DFT results

1. anatase TiO2 with 4 V for Ti and 1 Ti vacancy in 16 formula units, lowest arrangement found, stress-free: r2SCAN+rVV10 (remark: this method missed its lab check; these methods wrongly put other TiO2 phases below rutile) energy relative to rutile -17.0 meV per formula unit